Calculated properties

Within HSE06, Cd6SeS2Te3 in P31m is found to have a calculated E$_{g}$ (direct) of 0.945 eV. tetragonal AlNbO$_{4}$ in P-4m2 (on the lattice of ScNbO4) was studied in LDA, where its calculated E$_{g}$ (direct) equals 1.730 eV.